PBEsol gives BeCd₂Se₂Te (P3m1) an elastic constant C13 of 36.85 GPa, an elastic constant C33 of 103.5 GPa, an elastic constant C44 of 16.98 GPa, a Poisson's ratio (Hill average) of 0.334, a longitudinal speed of sound in a polycrystal of 3.821 km/s and a transverse speed of sound in a polycrystal of 1.907 km/s.